Computed values

compound, system, functional, remark, q_Bader(ads) [e], ΔΦ upon adsorption (1 adsorbate per 1.59 nm²) [eV], top harmonic vibrational frequency of the adsorbed species [cm⁻¹]
Ru(cyclo[C(CHCH3)CHCHCHCH])(dmpd) adsorbed on Ru(10-11), "dmpd: 2,4-dimethylpentadienyl", rev-vdW-DF2, "close to its periodic image, so may depend on the cell's size; some starts fell apart, so it may be short-lived", -1.00, -1.20, 3095